DFT results

transition-state theory on optB88-vdW//r²SCAN+rVV10 predicts that the reaction SiH3Cl → SiH3* + Cl* on dried amorphous SiO2 with 1.4 × 10¹⁴ free OH/cm² and strained, exposed surface Si (1.45 nm² cell, gas at 10 Pa) (remark: r2SCAN+rVV10 missed its lab check on sticking probabilities; one patch of a glass that a learned potential made; the slab has a lower form) has a Arrhenius activation energy of the reaction from the adsorbed state (250 °C) of 0.63 eV, a log10 of the rate constant of the reaction from the adsorbed state in s⁻¹ (250 °C) of 5.8, a log10 of the reverse rate constant in s⁻¹ (250 °C) of -15.9 and a log10 of the reaction probability per collision (250 °C) of -5.6.